Computed values

r2SCAN predicts that Zn2Pb2AsP2Sb in C2 has a density of states within about 0.2 eV of the Fermi level of 0.042 states/eV per atom.
LDA predicts that Ba2RuBO6 in Fm-3m, cubic (remark: not the ground state) has a density of states within about 0.2 eV of the Fermi level of 0.680 states/eV per atom, a spin polarisation near the Fermi level of 0.77 % and a largest spin moment on one atom of 0.331 μB.
r2SCAN gives NbMoSe3Te in P3m1, trigonal a density of states within about 0.2 eV of the Fermi level of 0.513 states/eV per atom.
r2SCAN predicts that SrAg2Al3 in P6/mmm, hexagonal has a density of states within about 0.2 eV of the Fermi level of 0.282 states/eV per atom, a Drude plasma energy (mean over directions) of 5.366 eV, a Drude plasma energy (in the basal plane) of 5.330 eV, a Drude plasma energy (along c) of 5.439 eV, a resistivity times mean free path, ρλ (mean over directions) of 16.26 10⁻¹⁶ Ω m² and a resistivity times mean free path, ρλ (in the basal plane) of 16.16 10⁻¹⁶ Ω m².